DFT results

We ran rev-vdW-DF2 on CHCHCHCHCHCHO adsorbed on Rh(100) and found that its shortest bond from adsorbate C to surface Rh is 2.02 Å, its shortest bond from adsorbate O to surface Rh is 2.01 Å, its longest C-C bond length within the adsorbate is 1.47 Å and its C-O bond length within the adsorbate is 1.33 Å.

We ran r2SCAN+rVV10 on a short-circuited TiN(111)/ZrO2(001)/TiN(111) capacitor with a polar Pca2_1 film and Ti-terminated electrodes (8 cation planes thick, rock-salt TiN strained to fit the film, abrupt single-domain model, polarization counted from cubic fluorite, with 1/2 O removed for each outermost cation at its top interface, at the bottom electrode) (remark: this method missed its lab check; a band edge is near the Fermi level in r2SCAN+rVV10, so carriers may spill into the film; electrons in the film probably pin an interface's barrier; includes any change in the interface's bonding) and found that its change in the electron barrier on polarization switching (pointing away from the electrode minus toward it) is 0.27 eV.

When a defect pair of an O dopant on a N site and a Ge dopant on an Al site (ON–GeAl) in wurtzite AlN (P6_3mc, no. 186) (charge +1, spin 1/2, about Cs symmetry, nucleus: Al with 1 O at 1.83 Å and 3 N at 1.86 to 1.89 Å, 3.29 Å from the atom with the most spin, mean of 2 alike) is calculated with r2SCAN on HSE06 geometries (remark: this charge is never the stable one; the isotropic part lacks core polarization), the isotropic ²⁷Al hyperfine coupling a is -4.42 MHz and the axial ²⁷Al hyperfine coupling b (A∥ = a + 2b) is 0.63 MHz.

When a Zn dopant on a Si site (ZnSi) in zinc blende SiGe (an ordered alloy, charge -1, spin 1/2, about Cs symmetry, nucleus: Ge with 3 Si at 2.38 to 2.39 Å and 1 Zn at 2.50 Å, with the most spin) is calculated with PBEsol on HSE06 geometries (remark: probably depends on the cell's size), the net spin on the atom (in its Voronoi cell) is 0.130 electrons.

When the reaction O-H* + ZnEt2 → O-ZnEt* + C2H6 (first ligand exchange) on hydroxylated β-Ga2O3(010) bearing 5.8 terminal and 5.8 bridging OH groups per nm² (1.37 nm² cell) is calculated with r2SCAN+rVV10 (remark: charges from the smooth valence density), the Bader charge of the reacting H atom at the transition state is 0.49 e, the Bader charge of the reacting Zn atom at the transition state is 1.00 e and the Bader charge of the reacting C atom at the transition state is -0.34 e.

When the band of the bend of OH bonded to Si (mixed with the Si-O stretch of OH bonded to Si; motion of the slab's own bonds; 3 modes per cell) at the reacting site after the step O-SiMe3* + AlMe3 → O-AlMe2* + SiMe4 (earlier: SiMe3(NMe2) binds at O-H and loses NMe2 as HNMe2) on α-cristobalite SiO2(101) with 4.9 single silanols per nm² (1.6 nm² cell) is calculated with rev-vdW-DF2 (remark: not checked against measurements; the product may have lower forms), the infrared intensity (per cell, field normal to the surface) is 260 km/mol.

When a defect pair of a Si dopant on a Hf site and a Si dopant on a Hf site (SiHf–SiHf) in monoclinic HfO2 (P2_1/c, no. 14) (net spin 1 μB at charge +1 and 0 μB at charge 0) is calculated with HISS (remark: from an extrapolated curve; such barriers missed their lab check, and real ones can be far lower), the Marcus capture barrier (electron capture at charge +1) is 1.70 eV.

We ran rev-vdW-DF2 on N2H4* + I* → NH2NH* + HI* over Mo(321) at an I precoverage of 5.4 per nm² (1.11 nm² cell) (remark: this method missed its lab check on clean surfaces' barriers; the layer rearranges into a higher form than its reference, and a lower one may exist; it binds differently on the clean surface) and found that its energy of the transition state less that on the clean surface, both relative to the gas is 1.51 eV.

We ran r2SCAN on a Zn atom (bonded to 5 O; to 4 O without the defect; 2.25 Å from the defect) at an O vacancy (charge +2; the missing O was bonded to 2 In and 1 Zn; nearest metals Zn at 2.3 Å, In at 2.3 Å, In at 2.5 Å, Zn at 3.0 Å and Zn at 3.1 Å) in a-InZnO (In:Zn = 5:1) (remark: not checked against measurements; a learned potential made the glass; without the cell's charged background, about 0.2 eV higher per unit of positive charge; with the core hole its sign may differ) and found that its initial-state Zn 1s binding-energy shift (relative to its element's mean in the defect-free film) is 0.49 eV and its initial-state Zn 1s binding-energy shift (relative to the same atom without the defect) is 0.45 eV.

When Cr on Hf's site in HfZrO4 (Pc) (polar orthorhombic phase, Hf and Zr in alternate (001) planes, charge -1, spin 3/2, about C1 symmetry, nucleus: O with 1 Cr at 1.94 Å and 2 Zr at 2.02 to 2.17 Å, 1.94 Å from the atom with the most spin) is calculated with r2SCAN on HSE06 geometries (remark: in a test radical the isotropic part was over 25% off the all-electron value), the isotropic ¹⁷O hyperfine coupling a is 0.32 MHz and the axial ¹⁷O hyperfine coupling b (A∥ = a + 2b) is 1.80 MHz.

When H3PO4-mediated Al–As bond scission in the AlAs model cluster Al(OH)2(H2O)-AsH2 in water (3 further explicit waters, etchant at 1 mol/L, a path on which the metal first binds the new group) is calculated with LC-ωPBE-D3(BJ)/SMD//B3LYP-D4 (remark: this method missed its lab check; the metal has fewer neighbors than in many solids, so may react far more easily than its film; the metal may hold too few waters; ωB97M-V's barriers on metals are below measured ones), the Gibbs energy barrier at 25 °C (largest rise from the reactants or any minimum reached first) is 44.5 kJ/mol and the log10 of the Eyring rate per bond in s⁻¹ (25 °C, 1 mol/L of etchant) is 5.0.

When Mo migration by the vacancy mechanism in HfB2 (P6/mmm) (on Hf's site, paired with a vacancy of Hf) is calculated with optB86b-vdW on r2SCAN geometries (remark: not checked against measurements; may not be converged with the cell's size), the solute-vacancy binding energy (positive if they attract) is 0.57 eV.